a shorted capacitor of polar (Pca21) ZrO2 (001) between N-ended VN(111) electrodes, 8 cation planes thick, rock-salt VN strained to fit the film, abrupt single-domain model, polarization counted from cubic fluorite by PBEsol on r2SCAN+rVV10 geometries (remark: the same calculation in r2SCAN+rVV10 missed its lab check; the electrode is strained by up to 5.0%; an electrode reconstructed; includes any change in the interface's bonding) -> ferroelectric modulation of the electron barrier height (polarisation away from minus towards the electrode) -0.46 eV
wurtzite GaN(0001) capacitor with shorted MoSi₂(110) electrodes, 8 cation planes thick, tetragonal MoSi2 strained to fit the film, single domain by PBEsol on r2SCAN+rVV10 geometries (remark: the same calculation in r2SCAN+rVV10 missed its lab check; the electrode is strained by up to 5.8%; an electrode reconstructed; an interface reacted; includes any change in the interface's bonding) -> ferroelectric modulation of the electron barrier height (polarisation away from minus towards the electrode) -0.58 eV
tetragonal PbTiO₃(001) thin film (space group P4mm) with platinum (001) top and bottom electrodes shorted together, single-domain PbO-terminated slab at -3% biaxial misfit strain, 17 cation layers thick, fcc Pt constrained to the slab's in-plane lattice, abrupt contacts by RPBE on r2SCAN+rVV10 geometries (remark: the same calculation in r2SCAN+rVV10 missed its lab check; includes any change in the interface's bonding) -> ferroelectric modulation of the electron barrier height (polarisation away from minus towards the electrode) 0.76 eV
a shorted capacitor of polar (Pca21) Hf0.5Zr0.5O2 (001) between Ti-ended TiN(111) electrodes, 10 cation planes thick, ordered alloy, rock-salt TiN strained to fit the film, abrupt single-domain model, polarization counted from cubic fluorite by r2SCAN+rVV10 (remark: this method missed its lab check; includes any change in the interface's bonding) -> ferroelectric modulation of the electron barrier height (polarisation away from minus towards the electrode) 0.36 eV, ferroelectric modulation of the electron barrier height after scaling to a thick film (polarisation away from minus towards the electrode) 0.39 eV, effective screening length λ 0.032 Å
ferroelectric o-phase (Pca21) Hf₀.₅Zr₀.₅O₂ (111) layer between two grounded Ru (0001) contacts, 6 cation planes thick, ordered alloy, hcp Ru strained to fit the film, abrupt single-domain model, polarization counted from cubic fluorite, with 1/2 O removed and 1/2 F added for each outermost cation at its top interface, at the bottom electrode by r2SCAN+rVV10 (remark: this method missed its lab check; includes any change in the interface's bonding) -> ferroelectric modulation of the electron barrier height (polarisation away from minus towards the electrode) -0.27 eV, ferroelectric modulation of the electron barrier height after scaling to a thick film (polarisation away from minus towards the electrode) -0.24 eV, effective screening length λ -0.033 Å
ferroelectric o-phase (Pca21) Hf₀.₅Zr₀.₅O₂ (001) layer between two grounded W (110) contacts, 8 cation planes thick, ordered alloy, bcc W strained to fit the film, abrupt single-domain model, polarization counted from cubic fluorite, with 1/2 N added for each outermost cation at its top interface, at the bottom electrode by RPBE on r2SCAN+rVV10 geometries (remark: the same calculation in r2SCAN+rVV10 missed its lab check; includes any change in the interface's bonding) -> ferroelectric modulation of the electron barrier height (polarisation away from minus towards the electrode) -0.28 eV
shorted SrRuO₃(001)/BaTiO₃(001)/SrRuO₃(001) MFM stack (tetragonal P4mm ferroelectric, SrO electrode termination), thickness 25 cation planes, terminated by TiO₂, SrRuO₃ in the cubic perovskite structure strained to match the ferroelectric, abrupt junctions, single-domain state by TASK on r2SCAN+rVV10 geometries (remark: the same calculation in r2SCAN+rVV10 missed its lab check; a band edge is near the Fermi level in r2SCAN+rVV10, so carriers may spill into the film; includes any change in the interface's bonding) -> ferroelectric modulation of the electron barrier height (polarisation away from minus towards the electrode) 1.02 eV
tetragonal P4mm KNbO₃(001) slab between two Ru-terminated RuAl(001) contacts held at the same potential, 17-cation-layer film, KO termination, CsCl-structured RuAl strained to the film lattice, abrupt monodomain model by spin-polarized r2SCAN+rVV10 on geometries relaxed without spin (remark: the same calculation in r2SCAN+rVV10 missed its lab check; the electrode is strained by up to 5.8%; sensitive to the k-mesh; carriers spilled into the film in r2SCAN+rVV10, so barriers and fields reflect a pinned band edge, not the interface; includes any change in the interface's bonding) -> ferroelectric modulation of the electron barrier height (polarisation away from minus towards the electrode) 0.42 eV
ferroelectric o-phase (Pca21) Hf₀.₅Zr₀.₅O₂ (001) layer between two grounded Mo (110) contacts, 8 cation planes thick, ordered alloy, bcc Mo strained to fit the film, abrupt single-domain model, polarization counted from cubic fluorite, with 1/2 O added for each outermost cation at its top interface, at the bottom electrode by LDA on r2SCAN+rVV10 geometries (remark: the same calculation in r2SCAN+rVV10 missed its lab check; includes any change in the interface's bonding) -> ferroelectric modulation of the electron barrier height (polarisation away from minus towards the electrode) 0.19 eV
tetragonal BaTiO₃(001) thin film (space group P4mm) with silver (001) top and bottom electrodes shorted together, 17 cation planes thick, ending in TiO2, fcc Ag strained to fit the film, abrupt single-domain model by TASK on r2SCAN+rVV10 geometries (remark: the same calculation in r2SCAN+rVV10 missed its lab check; sensitive to the k-mesh; sensitive to spin; carriers spilled into the film in r2SCAN+rVV10, so barriers and fields reflect a pinned band edge, not the interface; includes any change in the interface's bonding) -> ferroelectric modulation of the electron barrier height (polarisation away from minus towards the electrode) 0.07 eV
Ir(110)/w-Al₀.₆₇Sc₀.₃₃N(0001)/Ir(110) capacitor in short circuit, single-domain film of 8 cation layers, minority cations ordered in zigzag chains, sharp interfaces, fcc Ir electrodes strained to the film lattice by LDA on r2SCAN+rVV10 geometries (remark: the same calculation in r2SCAN+rVV10 missed its lab check; includes any change in the interface's bonding) -> ferroelectric modulation of the electron barrier height (polarisation away from minus towards the electrode) 0.58 eV
Pt(111)/w-Al₀.₆₇Sc₀.₃₃N(0001)/Pt(111) capacitor in short circuit, 8 cation planes thick, ordered alloy with zigzag chains of the rarer cation, fcc Pt strained to fit the film, abrupt single-domain model, with 2/3 N added for each outermost cation at its top interface, at the bottom electrode by TASK on r2SCAN+rVV10 geometries (remark: the same calculation in r2SCAN+rVV10 missed its lab check; an electrode reconstructed; includes any change in the interface's bonding) -> ferroelectric modulation of the electron barrier height (polarisation away from minus towards the electrode) -0.34 eV
orthorhombic (Pca2_1) Hf₀.₅Zr₀.₅O₂(001) ferroelectric capacitor with C-terminated TaC(111) electrodes at zero bias, 8 cation planes thick, ordered alloy, rock-salt TaC strained to fit the film, single domain, polarization counted from cubic fluorite by r2SCAN+rVV10 (remark: this method missed its lab check; an electrode reconstructed; an interface reacted; includes any change in the interface's bonding) -> ferroelectric modulation of the electron barrier height (polarisation away from minus towards the electrode) -0.18 eV, ferroelectric modulation of the electron barrier height after scaling to a thick film (polarisation away from minus towards the electrode) -0.16 eV, effective screening length λ -0.013 Å
orthorhombic (Pca2_1) ZrO₂(001) ferroelectric capacitor with B-terminated ZrB₂(0001) electrodes at zero bias, single-domain slab with 8 cation planes, ZrB₂ in the AlB₂ structure strained to fit it, atomically abrupt interfaces, polarization measured from the cubic fluorite structure by PBEsol on r2SCAN+rVV10 geometries (remark: the same calculation in r2SCAN+rVV10 missed its lab check; includes any change in the interface's bonding) -> ferroelectric modulation of the electron barrier height (polarisation away from minus towards the electrode) -0.12 eV
shorted MIM structure with TiC(001) plates and a (001)-oriented P4mm BaTiO₃ insulator, 17 cation planes thick, ending in BaO, rock-salt TiC strained to fit the film, abrupt single-domain model by PBEsol on r2SCAN+rVV10 geometries (remark: the same calculation in r2SCAN+rVV10 missed its lab check; the electrode is strained by up to 8.2%; carriers spilled into the film in r2SCAN+rVV10, so barriers and fields reflect a pinned band edge, not the interface; includes any change in the interface's bonding) -> ferroelectric modulation of the electron barrier height (polarisation away from minus towards the electrode) -0.21 eV
shorted SrRuO₃(001)/PbTiO₃(001)/SrRuO₃(001) MFM stack (tetragonal P4mm ferroelectric, SrO electrode termination), 17 cation planes thick, ending in TiO2, cubic perovskite SrRuO3 strained to fit the film, abrupt single-domain model, with Hf in place of all the outermost cations at its top interface, at the bottom electrode by RPBE on r2SCAN+rVV10 geometries (remark: the same calculation in r2SCAN+rVV10 missed its lab check; sensitive to spin; a band edge is near the Fermi level in r2SCAN+rVV10, so carriers may spill into the film; carriers spilled into the film in r2SCAN+rVV10, so barriers and fields reflect a pinned band edge, not the interface; includes any change in the interface's bonding) -> ferroelectric modulation of the electron barrier height (polarisation away from minus towards the electrode) 1.72 eV
a shorted capacitor of wurtzite AlN (0001) between Ru(0001) electrodes, 10 cation planes thick, hcp Ru strained to fit the film, abrupt single-domain model by PBEsol with a finer k-mesh on r2SCAN+rVV10 geometries (remark: the same calculation in r2SCAN+rVV10 missed its lab check; sensitive to the k-mesh; includes any change in the interface's bonding) -> ferroelectric modulation of the electron barrier height (polarisation away from minus towards the electrode) -0.14 eV
wurtzite-phase Al₀.₇₅Sc₀.₂₅N (0001) layer between two grounded Zr-terminated ZrB₂ (0001) contacts, 8-cation-plane alloy film, zigzag-chain minority-cation order, AlB₂-type ZrB₂ strained to match, abrupt contacts, single-domain state by PBEsol on r2SCAN+rVV10 geometries (remark: the same calculation in r2SCAN+rVV10 missed its lab check; carriers spilled into the film in r2SCAN+rVV10, so barriers and fields reflect a pinned band edge, not the interface; includes any change in the interface's bonding) -> ferroelectric modulation of the electron barrier height (polarisation away from minus towards the electrode) -1.76 eV
tetragonal KNbO₃(001) thin film (space group P4mm) with iridium (001) top and bottom electrodes shorted together, 17 cation planes thick, ending in KO, fcc Ir strained to fit the film, abrupt single-domain model by PBEsol on r2SCAN+rVV10 geometries (remark: the same calculation in r2SCAN+rVV10 missed its lab check; carriers spilled into the film in r2SCAN+rVV10, so barriers and fields reflect a pinned band edge, not the interface; includes any change in the interface's bonding) -> ferroelectric modulation of the electron barrier height (polarisation away from minus towards the electrode) 0.47 eV
short-circuited Ir(111)/ZrO₂(111)/Ir(111) capacitor with the film in the ferroelectric Pca2_1 phase, 6 cation layers, mismatch taken up by straining the fcc Ir, abrupt interfaces, no domain walls, P = 0 taken at cubic fluorite by PBEsol with a finer k-mesh on r2SCAN+rVV10 geometries (remark: the same calculation in r2SCAN+rVV10 missed its lab check; includes any change in the interface's bonding) -> ferroelectric modulation of the electron barrier height (polarisation away from minus towards the electrode) -0.18 eV
tetragonal BaTiO₃(001) thin film (space group P4mm) with platinum (001) top and bottom electrodes shorted together, 21 cation planes thick, ending in BaO, fcc Pt strained to fit the film, abrupt single-domain model by TASK on r2SCAN+rVV10 geometries (remark: the same calculation in r2SCAN+rVV10 missed its lab check; includes any change in the interface's bonding) -> ferroelectric modulation of the electron barrier height (polarisation away from minus towards the electrode) -0.52 eV
Al(111)/w-Al₀.₆₇Sc₀.₃₃N(0001)/Al(111) capacitor in short circuit, 8 cation planes thick, ordered alloy with zigzag chains of the rarer cation, fcc Al strained to fit the film, abrupt single-domain model, with 1/3 H added for each outermost cation at its top interface, at the top electrode by LDA on r2SCAN+rVV10 geometries (remark: the same calculation in r2SCAN+rVV10 missed its lab check; an electrode reconstructed; includes any change in the interface's bonding) -> ferroelectric modulation of the electron barrier height (polarisation away from minus towards the electrode) 0.15 eV
orthorhombic (Pca2_1) HfO₂(001) ferroelectric capacitor with O-terminated IrO₂(100) electrodes at zero bias, 8 cation planes thick, rutile IrO2 strained to fit the film, abrupt single-domain model, polarization counted from cubic fluorite by LDA on r2SCAN+rVV10 geometries (remark: the same calculation in r2SCAN+rVV10 missed its lab check; the electrode is strained by up to 5.1%; includes any change in the interface's bonding) -> ferroelectric modulation of the electron barrier height (polarisation away from minus towards the electrode) 1.77 eV
orthorhombic (Pca2_1) Hf₀.₅Zr₀.₅O₂(001) ferroelectric capacitor with N-terminated WN(0001) electrodes at zero bias, single-domain ordered-alloy film of 8 cation layers, abrupt interfaces, NiAs-type WN coherently strained to the film, cubic fluorite as the polarization reference by LDA on r2SCAN+rVV10 geometries (remark: the same calculation in r2SCAN+rVV10 missed its lab check; the electrode is strained by up to 7.2%; the relaxation didn't fully converge; an electrode reconstructed; includes any change in the interface's bonding) -> ferroelectric modulation of the electron barrier height (polarisation away from minus towards the electrode) -1.32 eV